First-principles data

Formula & Space group & System & measured & Theory & Remark & Result \\
\hline
Mg2PbGeBi4 & I-4 & - & - & PBEsol & - & density of states within about 0.2 eV of the Fermi level 0.103 states/eV per atom \\
In2Al2N3Sb & Pm & +1.5% biaxial strain in the (100) plane & - & PET-OMat-S (machine-learned potential) & - & energy relative to the unstrained cell 4.293 meV/atom; mean in-plane stress, positive in tension 2.711 GPa \\
Cu2GeSiAs4 & I-42m & - & - & HSE06 & - & energy of formation -0.04 eV/atom \\
tetragonal Mn3Ga & - & ε_[001] = +2%, uniaxial & unstrained Mn3Ga (tetragonal D0_22, I4/mmm): saturation moment per atom 0.25 μB (approximate value) & WC & - & net moment 0.45 μB/atom \\
Na3WO3F3 & R3 & - & - & r2SCAN & - & energy of formation -2.72 eV/atom \\
TaPt & P4/mmm & - & - & MS2 & - & density of states within about 0.2 eV of the Fermi level 0.553 states/eV per atom; mean Fermi velocity 6.232 10⁵ m/s \\
SrPdO3 & C2/m & - & - & PBEsol & - & energy of formation -1.52 eV/atom \\
CoAl5 & Pmmm & - & - & PET-OMat-S (machine-learned potential) & - & bulk modulus 102 GPa \\
Sr3AsIBr2 & P4/mmm & - & - & MS-B86bl & - & mean electron mass 0.39 m_e \\
PdNiCuGa & I-4m2 & - & - & r2SCAN & - & phonon-limited resistivity at 300 K 4.3 μΩ cm \\
MnRuNiAl & F-43m & - & - & r2SCAN & without LO-TO splitting & top optical phonon 325 cm-1 \\
CoPtAl2 & Pmc2_1 & - & - & HSE06 & - & volume 13.4 Å³/atom \\
BaCdCu2Zn & I-4m2 & same cell size and shape as BaCdAu2Zn & - & r2SCAN & without LO-TO splitting & top optical phonon 129 cm-1 \\
Mg3HgS4 & Cmmm & - & - & rMGGAC & - & mean electron mass 0.28 m_e \\
Hf5Si & R32 & - & - & HSE06 & - & theoretical band gap 0.00 eV \\
RbNaPtF6 & P312 & - & - & PBEsol & doubtful & hole mass (harmonic mean over directions) 8.460 m_e \\
FeNi4Ge3 & P4/mmm & - & - & r2SCAN & - & density of states within about 0.2 eV of the Fermi level 0.463 states/eV per atom; spin polarisation near the Fermi level -13.37 %; largest spin moment on one atom 3.110 μB \\
tungstia & Pbcn & ε_[100] = -1%, uniaxial & unstrained WO3 (monoclinic, P21/c): band gap 2.8 eV & HSE06 & - & theoretical band gap 2.69 eV \\
CdSbO2F & P21/m & +0.5% biaxial strain in the (100) plane & - & RS-DDH & - & theoretical smallest direct gap 3.963 eV \\
TiPtNiAl & F-43m & - & - & PBEsol & - & theoretical band gap 0.00 eV \\
K2CdCl2Br2 & I4/mmm & on the lattice of Rb2CdCl2Br2 & - & WC & - & theoretical smallest direct gap 2.879 eV \\
NiAs-type MgTe & P63/mmc & +3% biaxial strain in the (11-20) plane, other dimensions held & unstrained MgTe (phase not stated): band gap 3.49 eV & HSE06 & - & theoretical band gap 1.43 eV \\
CdLa3Y2 & P4/mmm & - & - & r2SCAN & - & energy of formation -0.09 eV/atom \\
Sc2MoAl5 & I4mm & same cell size and shape as Sc2MoGa5 & - & AM05 & - & density of states within about 0.2 eV of the Fermi level 0.479 states/eV per atom \\
K2Ag4BiAs & Pmm2 & - & - & HSE06 & without LO-TO splitting & top optical phonon 165 cm-1 \\
SrCa3Ge4 & Cm & ε_[100] = -1%, uniaxial & - & PET-OMAD-S (machine-learned potential) & - & volume 24.9 Å³/atom \\
GaSb3As4 & P-3m1 & - & - & SevenNet-l3i5 (machine-learned potential) & - & volume 24.3 Å³/atom \\
CuSn2 & Fm-3m & on the lattice of IrSn2 & - & PBEsol & - & lowest optical phonon at the zone centre (negative if imaginary) 123.3 cm⁻¹ \\
magnesium selenide & Pmmn & - & - & PET-OMAD-S (machine-learned potential) & - & volume 28.1 Å³/atom \\
Zn5SSe4 & I-4 & - & - & r2SCAN & - & energy of formation -0.87 eV/atom \\
LuCo4Au & F-43m & - & - & WC & - & spin polarisation near the Fermi level -81.27 %; largest spin moment on one atom 1.501 μB \\
Ag2ZnSiS2Se2 & Fmm2 & - & - & HSE06 & - & volume 22.7 Å³/atom \\